Co in place of one Ru atom 2.1 Å below the Ru(0001) surface by r2SCAN+rVV10 on rescaled rev-vdW-DF2 geometries (remark: the same calculation in rev-vdW-DF2 missed its lab check on pure metals; its moment differs between functionals, so its structure may too) -> substitutional formation energy referenced to ferromagnetic solid Co and to solid Ru 0.50 eV
isolated neutral He–Ge atom pair, lowest state identified, atoms colliding head-on, vs. initial relative kinetic energy by scalar-relativistic CCSD(T) (remark: not checked against measurements) -> distance of closest approach at 1000 eV 0.2293 Å, distance of closest approach at 3000 eV 0.1299 Å
a 2-atom Ag cluster on monolayer h-BN, lowest flat-lying form by r2SCAN+rVV10 -> smallest Ag-Ag separation within the cluster 2.54 Å, shortest distance to a surface B atom 2.79 Å, Q_Bader of the cluster 0.02 e, Σm_Hirshfeld over the cluster atoms (spin only) 0.0 Bohr magnetons, adhesion energy relative to the free cluster frozen in its supported geometry (positive = bound) 0.46 eV
NH2/H-terminated AlN(10-10), with one NH2 per surface Al and one H per surface N, reaction N-H* + SiH3(NiPr2) → N-SiH3* + HNiPr2 (first ligand exchange), 0.93 nm² surface cell by r2SCAN+rVV10 -> Si-N bond length of the newly formed bond in the product 1.71 Å
gaseous ScMe3 by PBE0-D3(BJ) -> permanent dipole moment 1.62 D, HOMO eigenvalue -6.71 eV, theoretical H-L gap 4.94 eV, ZPE 261.0 kJ/mol, S°_298 404 J/(mol K), strongest IR band position (harmonic) 559 cm-1
Cl on O's site in amorphous In-Ga oxide (In:Ga = 1:1), at an O site originally bonded to Ga at 1.84 Å, Ga at 1.84 Å, In at 2.18 Å, Fermi level at the conduction band minimum, against ½Cl2 and ½O2 by HSE06 (relaxed in HSE06) (remark: a learned potential made the glass; not checked against measurements; one site in one model) -> defect formation energy, q = +1 2.25 eV
amorphous In-Ga-Zn oxide (In:Ga:Zn = 2:2:1), Ga atom (bonded to 4 O; 3.75 Å from the defect) at interstitial H (charge +1; as a hydroxyl; nearest metals Ga at 2.2 Å, Ga at 2.5 Å, Ga at 2.7 Å, In at 2.8 Å and Ga at 3.3 Å) by r2SCAN (remark: not checked against measurements; a learned potential made the glass; without the cell's charged background, about 0.2 eV higher per unit of positive charge; with the core hole its sign may differ) -> initial-state gallium 1s core-electron binding energy minus its mean value in the film without defects 0.20 eV, initial-state contribution to the Ga 1s binding energy shift, referenced to the same atom with no defect present -0.04 eV
4H-silicon carbide (No. 186), nitrogen interstitial complexed with substitutional fluorine on the carbon site, 4H polytype, charge +1, spin 1/2, on the hexagonal site of C, about Cs symmetry, nucleus: C with 4 Si at 1.85 to 1.89 Å, 2.64 Å from the atom with the most spin, mean of 2 alike by HSE06 (remark: a lower, rearranged state exists) -> ¹³C hyperfine tensor eigenvalue with the smallest absolute value 0.66 MHz, principal ¹³C hyperfine coupling constant of intermediate magnitude 1.01 MHz, ¹³C hyperfine principal value Azz (largest in magnitude) 8.26 MHz, core-polarization correction to the ¹³C Fermi-contact hyperfine coupling -2.04 MHz